First-principles data

## LaSnP2 in P4/mmm
RPA@r2SCAN results
remark: doubtful: the cell and its end members may not have kept one structure
energy relative to the composition-weighted average of SnP and LaP in their Fm-3m forms: 169.1 meV/atom